First-principles data

Calculations on the (010) surface of BeHg4Te5 [Cm] (4.5 Å film) with GGA-PBEsol yield a γ_surf of 0.2 J m-2.